DFT (PBE) predicts that the (11-20) surface of LaErO3 in P3m1 (3.8 Å film) has a mean distance to the nearest neighbour of 2.171 Å, a distance between the film's outermost nuclei of 2.508 Å and a shortest distance between two atoms of 2.133 Å.

DFT (PBEsol) predicts that the (11-20) face of Pt2NiCuAl5 in P3m1, trigonal (6.1 Å film) has a mean distance to the nearest neighbour of 2.425 Å, a distance between the film's outermost nuclei of 4.435 Å and a shortest distance between two atoms of 2.354 Å.